Calculated properties

We ran GGA-PBE on phosphorus on the sulfur site (P_S) (next to 1 Mo and 2 Ta) in a sheet of TaMoS4 (6.25% P doping) and found that its electronic density of states near the Fermi level (within about 0.4 eV) is 0.491 states/eV per atom. When Si4Ge3C [P-43m] is calculated with GGA-PBEsol, the electronic density of states near the Fermi level (within about 0.4 eV) is 0.105 states/eV per atom, the maximum zone-centre phonon frequency ω_max of the modelled cell is 569.1 1/cm and the E_mix (ref. SiGe and SiC, both F-43m) is 257.5 meV/atom. We ran GGA-PBE on fluorine on the oxygen site (F_O) (next to 3 Ru) in Ru3IrO8 [No. 148] (1 out of 16) and found that its electronic density of states near the Fermi level (within about 0.4 eV) is 0.535 states/eV per atom. We ran DFT-LDA on indium on the tin site (In_Sn) in α-SnO [No. 129] (1 out of 16) and found that its electronic density of states near the Fermi level (within about 0.4 eV) is 0.097 states/eV per atom.